First-principles data

H3PO4-assisted hydrolysis of the Si–N bond of Si(OH)-NH at a corner of the Si4(NH)6 cage (silicon nitride cluster model, other corners H-terminated) in aqueous solution, 1 M etchant plus 3 more explicit water molecules, associative channel, second alternative to the lowest channel identified
functional: ωB97M-V/SMD//B3LYP-D4
remark: this method missed its lab check; the vibrations don't confirm a saddle; ωB97M-V's Si-N barriers are far below those from measured etch rates
Gibbs energy barrier at 25 °C (largest rise from the reactants or any minimum reached first): 73.4 kJ/mol

aqueous cleavage of the Si-B bond of SiH2(OH)-BH3⁻ (a cluster model of boron-doped silicon) by F⁻, 3 more waters included explicitly, 1 mol dm⁻³ etchant, proceeds directly with no adduct
functional: PBE0-D3(BJ)/SMD//B3LYP-D4
remark: this method missed its lab check; continuum solvation is poor at so high a charge
Gibbs energy barrier at 25 °C (largest rise from the reactants or any minimum reached first): 146.7 kJ/mol
log10 of the Eyring rate per bond in s⁻¹ (25 °C, 1 mol/L of etchant): -12.9

the aqueous cleavage of the Si-O bond of Si(OH)3-OSiH3 (a cluster model of SiO2) by water (helped by F⁻), 3 further explicit waters, etchant at 1 mol/L, associative path
functional: r2SCAN-D4/SMD//B3LYP-D4
remark: this method missed its lab check
Gibbs energy barrier at 25 °C (largest rise from the reactants or any minimum reached first): 67.2 kJ/mol
log10 of the Eyring rate per bond in s⁻¹ (25 °C, 1 mol/L of etchant): 1.0

the aqueous cleavage of the Ge-Si bond of GeH-Si at a corner of a ten-atom cage cut from silicon and capped with H, as on a (111) face, with Si elsewhere (a cluster model of SiGe) by water, 3 further explicit waters, in pure water, direct path with no adduct
functional: ωB97M-V/C-PCM//B3LYP-D4
remark: this method missed its lab check; ωB97M-V's barriers for Ge and SiGe are far above those from measured etch rates
Gibbs energy barrier at 25 °C (largest rise from the reactants or any minimum reached first): 203.0 kJ/mol
log10 of the Eyring rate per bond in s⁻¹ (25 °C, in pure water): -22.8

the aqueous cleavage of the Si-O bond of SiF3-OSi(NH2)3 (a cluster model of silicon oxynitride) by water, 3 further explicit waters, in pure water, an alternative to the lowest path found, associative path
functional: LC-ωPBE-D3(BJ)/SMD//B3LYP-D4
remark: this method missed its lab check
Gibbs energy barrier at 25 °C (largest rise from the reactants or any minimum reached first): 54.4 kJ/mol

Ge-H bond cleavage in Ge(SiH3)F2-H (SiGe cluster model) by aqueous OH⁻, 3 extra explicit H2O, [etchant] = 1 M, associative pathway
functional: PBE0-D3(BJ)/SMD//B3LYP-D4
remark: this method missed its lab check; rough, as its top isn't a saddle; ωB97M-V's barriers for Ge and SiGe are far above those from measured etch rates
Gibbs energy barrier at 25 °C (largest rise from the reactants or any minimum reached first): 123.1 kJ/mol
log10 of the Eyring rate per bond in s⁻¹ (25 °C, 1 mol/L of etchant): -8.8

H3O⁺-assisted cleavage of the Y–O bond by HF in water for the YCl2(H2O)-OY(OH)2(H2O) cluster model of Y2O3, reactants plus 3 explicit H2O, preformed etchant complex conc. 1 M, incoming group attaches to the metal first
functional: r2SCAN-D4/SMD//B3LYP-D4
remark: this method missed its lab check; the metal has fewer neighbors than in many solids, so may react far more easily than its film; the metal may hold too few waters; ωB97M-V's barriers on metals are below measured ones; forms with a further bridge, which can be much lower, were left out
Gibbs energy barrier at 25 °C (largest rise from the reactants or any minimum reached first): 50.6 kJ/mol
log10 of the Eyring rate per bond in s⁻¹ (25 °C, 1 mol/L of preassociated etchant): 3.9

hydrolytic cleavage of the B–F bond of [B(OH)F2–F]⁻ by aqueous acid (H3O⁺), 3 extra explicit H2O, [etchant] = 1 M, dissociative mechanism
functional: ωB97M-V/SMD//B3LYP-D4
remark: this method missed its lab check; rough, as its top isn't a saddle
Gibbs energy barrier at 25 °C (largest rise from the reactants or any minimum reached first): 72.7 kJ/mol
log10 of the Eyring rate per bond in s⁻¹ (25 °C, 1 mol/L of etchant): 0.1
log10 of the second-order Eyring rate constant per bond in L mol⁻¹ s⁻¹ (25 °C, dilute limit): 0.1

attack of HF2⁻ in water that cleaves the Si–N bond at the Si(NH2)-NH corner of a Si4(NH)6 cage (a model of silicon nitride with the other corners H-capped), 3 extra explicit H2O, [etchant] = 1 M, associative alternative to the lowest pathway found
functional: ωB97M-V/SMD//B3LYP-D4
remark: this method missed its lab check; ωB97M-V's Si-N barriers are far below those from measured etch rates
Gibbs energy barrier at 25 °C (largest rise from the reactants or any minimum reached first): 43.2 kJ/mol

NH3-mediated Ga–O bond hydrolysis in Ga(OH)2(H2O)–OGa(OH)2(H2O) (Ga2O3 cluster model) in water, hydrolytic pathway, 1 M etchant, 3 added explicit waters
functional: ωB97M-V/C-PCM//B3LYP-D4
remark: this method missed its lab check; the metal has fewer neighbors than in many solids, so may react far more easily than its film; the metal may hold too few waters; ωB97M-V's barriers on metals are below measured ones; forms with a further bridge, which can be much lower, were left out
Gibbs energy barrier at 25 °C (largest rise from the reactants or any minimum reached first): 29.5 kJ/mol
log10 of the Eyring rate per bond in s⁻¹ (25 °C, 1 mol/L of etchant): 7.6

cleavage of the Ga–As bond by aqueous OH⁻ in the Ga(OH)2(H2O)-AsH2 cluster model of GaAs, hydrolytic pathway, 1 M etchant, 6 added explicit waters
functional: PBE0-D3(BJ)/SMD//B3LYP-D4
remark: this method missed its lab check; rough, as its top isn't a saddle; the metal has fewer neighbors than in many solids, so may react far more easily than its film; the metal may hold too few waters; ωB97M-V's barriers on metals are below measured ones
Gibbs energy barrier at 25 °C (largest rise from the reactants or any minimum reached first): 74.9 kJ/mol
log10 of the Eyring rate per bond in s⁻¹ (25 °C, 1 mol/L of etchant): -0.3

aqueous cleavage of the Si-Si bond of Si(SiH3)(CH3)(OH)-SiH3 (a cluster model of silicon with carbon) by OH⁻, 3 extra explicit H2O, [etchant] = 1 M, associative pathway
functional: DLPNO-CCSD(T)/CBS//B3LYP-D4 plus ωB97M-V/SMD solvation
remark: this method missed its lab check; B3LYP-D4 and ωB97M-V disagree, so the saddle may be misplaced
Gibbs energy barrier at 25 °C (largest rise from the reactants or any minimum reached first): 61.1 kJ/mol
log10 of the Eyring rate per bond in s⁻¹ (25 °C, 1 mol/L of etchant): 2.1

cleavage of the Si–Br bond by water, assisted by HF, in the Si(SiH3)3–Br cluster model of halogen-etched silicon in aqueous solution, plus 3 explicit H2O, etchant conc. 1 M, proceeding directly with no adduct on a path other than the lowest found
functional: LC-ωPBE-D3(BJ)/SMD//B3LYP-D4
remark: this method missed its lab check
Gibbs energy barrier at 25 °C (largest rise from the reactants or any minimum reached first): 52.2 kJ/mol

HF-mediated Si–O bond hydrolysis in SiF3–OSiH3 (SiO2 cluster model) in water, 3 extra explicit H2O, [etchant] = 1 M, associative alternative to the lowest pathway found
functional: PBE0-D3(BJ)/SMD//B3LYP-D4
remark: this method missed its lab check
Gibbs energy barrier at 25 °C (largest rise from the reactants or any minimum reached first): 54.6 kJ/mol

NH3-mediated Si–Ge bond hydrolysis in Si(GeH3)(OH)2–GeH3 (SiGe cluster model) in water, 3 extra explicit H2O, [etchant] = 1 M, associative alternative to the lowest pathway found
functional: ωB97M-V/C-PCM//B3LYP-D4
remark: this method missed its lab check; ωB97M-V's barriers for Ge and SiGe are far above those from measured etch rates
Gibbs energy barrier at 25 °C (largest rise from the reactants or any minimum reached first): 62.9 kJ/mol

aqueous Si-Si cleavage reaction between NH3 and the SiH(SiH3)2-SiH3 cluster model of silicon, plus 3 explicit H2O, etchant conc. 1 M, proceeding directly with no adduct on a path other than the lowest found
functional: PBE0-D3(BJ)/SMD//B3LYP-D4
remark: this method missed its lab check; rough, as a constrained structure stands in for a saddle
Gibbs energy barrier at 25 °C (largest rise from the reactants or any minimum reached first): 155.4 kJ/mol